DFT results

Formula	Space group	Case	Method	Mean atomic volume [Å³/atom]
Sc2Ga3AlN6	P3m1	-	PET-OMat-S (machine-learned potential)	10.1
tetragonal Pt6ZnSi	P4/mmm	-	MACE-MPA-0 (machine-learned potential)	14.9
monoclinic TaCu	C2/m	-1% uniaxial strain along [100]	PET-OMat-S (machine-learned potential)	15.4
Sr2ZrSnO6	P4/mmm	-	PBEsol	13.7
tetragonal TlAlCl4	I4/mcm	-	r²SCAN	25.9
trigonal Al4ZrC4	P-3m1	at 12 GPa	PBE	11.2
orthorhombic IrPdSi2	Pmm2	-	PBE	14.1
monoclinic Pb2Ge5Si5	Pm	-	MACE-MPA-0 (machine-learned potential)	24.8